First-principles data

1. amorphous HfO2 with 6.7 OH/nm², reaction O-H* + APTES → O-Si(OEt)2(C3H8N)* + EtOH (APTES = (3-aminopropyl)triethoxysilane), 1.19 nm² supercell, gas pressure 10 Pa: transition-state theory on optB88-vdW//r2SCAN+rVV10 (remark: not checked against measurements; one patch of a glass that a learned potential made; with estimated vibrations) Arrhenius activation energy for product desorption into the gas phase at 250 °C 0.69 eV, log10[k_des(product) (s⁻¹)] at 250 °C 9.6
2. amorphous In-Ga-Zn-O (In:Ga:Zn = 2:1:1), O atom (bonded to 2 In and 1 Ga; 3.47 Å from the defect) at an O vacancy holding two H (charge +2; as one H on metal and a hydroxyl; the missing O was bonded to 2 In and 2 Zn; nearest metals Zn at 1.9 Å, In at 2.2 Å, In at 2.2 Å, Zn at 2.6 Å and Zn at 3.5 Å): DFT-r2SCAN (remark: such values missed their lab check; a learned potential made the glass) ¹⁷O quadrupole coupling constant (C_Q) 5.04 MHz, electric field gradient asymmetry parameter 0.62
3. zinc-blende SiGe (F-43m), Sb on Si's site next to interstitial H, an ordered alloy, net spin 0 μB at charge +2 and 1 μB at charge +1, in a metastable form at charge +1: DFT-HSE06 (remark: one charge is never the lowest (negative U); the pair isn't bound at some charges; such energies were too low in their lab check) vertical emission energy for radiative electron capture at charge state +2 0.46 eV, vertical excitation energy from the defect level to the CBM, initial charge state +1 0.60 eV, vertical optical emission energy, defect to valence band, charge +1 before capture 0.49 eV, E_abs for hole photoemission to the valence band from q = +2 (vertical) 0.63 eV
4. Al(CH3)3* + RuCl2(CO)3* → Al(CH3)3Cl* + RuCl(CO)3* on Ru(0001): harmonic transition-state theory on r2SCAN+rVV10//rev-vdW-DF2 (remark: the same calculation in rev-vdW-DF2 missed its lab check on barriers; only an estimate, as no saddle converged; further bonds break past the saddle) 200 °C forward rate constant per site at unit coverages, log10(k/s⁻¹) 5.5, 300 °C forward rate constant per site at unit coverages, log10(k/s⁻¹) 6.6, 400 °C forward rate constant per site at unit coverages, log10(k/s⁻¹) 7.5
5. Cu7Cd4As (Pnnm, No. 58), structure optimized with r2SCAN, axes chosen so that b > a > c: HSE06 + Boltzmann transport with a constant relaxation time (remark: the same calculation in r2SCAN missed its lab check on Hall coefficients for a constant mean free path; a component's sign depends on the scattering that is assumed) ordinary low-field Hall coefficient R_H for B ∥ a at 295 K (negative for electrons) 0.416 ×10⁻¹⁰ m³/C, weak-field ordinary Hall coefficient at 295 K with the magnetic field along the b axis -0.117 ×10⁻¹⁰ m³/C, initial slope dρ_H/dB of the ordinary Hall resistivity at 295 K for B ∥ c (negative if electron-like) -0.702 ×10⁻¹⁰ m³/C, low-field ordinary Hall constant at 295 K, averaged over field directions (positive if hole-like) -0.134 ×10⁻¹⁰ m³/C
6. aqueous reaction of the HF2⁻ ion with Ti(OH)3-NHTi(OH)3 (a model cluster for the oxidised surface of titanium nitride) that breaks the Ti–N bond, with 3 extra explicit water molecules and 1 M etchant, route where the new group first attaches to the metal: ωB97M-V/SMD//B3LYP-D4 (remark: this method missed its lab check; includes the metal's uptake of water; the metal may hold too few waters; forms with a further bridge, which can be much lower, were left out) ΔG of the reactant complex vs. separated reactants (25 °C) -1.3 kJ mol⁻¹, relative Gibbs energy of TS1 (Ti-F formation, 25 °C, separated reactants taken as zero) 9.7 kJ mol⁻¹, relative Gibbs energy of intermediate 1 (bond intact, new group other than H2O on the metal center, 25 °C, separated reactants = 0) -42.6 kJ mol⁻¹, Gibbs free energy of TS2 (Ti–F bond formation) relative to the separated reactants at 25 °C -31.6 kJ mol⁻¹, Gibbs free energy of the second intermediate (bond intact, new non-water ligand on the metal) relative to the separated reactants at 25 °C -84.7 kJ mol⁻¹, G(TS3, Ti-N breaking) − ΣG(isolated reactants) at 25 °C -46.3 kJ mol⁻¹
7. bare C54-TiSi2(001), surface Ti atom (bonded to 10 Si, and to Ru of the adsorbate; 2.1 Å below the adsorbate-free surface's top heavy atom) beside reacted RuO4 (split into O3Ru (on Si and Ti) and O (on Si and Ti)), coverage 0.64 per nm²: PBEsol ΔSCF on r2SCAN+rVV10 geometries (remark: its lab check passed, but had no case like this; the thin slab distorts; the surface is metastable, as it has a lower form; other products may be lower) XPS chemical shift of Ti 2p3/2 from the substrate component 0.33 eV
8. polar orthorhombic (Pca21) Hf0.5Zr0.5O2 with Ce on 6.25% of the cation sites, (111) film at -1% biaxial strain, one quasi-random Hf15Zr15Ce2O64 cell, uniform polarization reversal with oxygen crossing the cation planes, through Pbcm: DFT-PBEsol (remark: the same calculation in r2SCAN+rVV10 missed its lab check; real films switch at far lower fields) intrinsic switching field from the maximum slope of the energy path, forward 16.9 MV/cm, backward-switching intrinsic E_c, from the steepest gradient of the energy–polarization path 16.8 MV/cm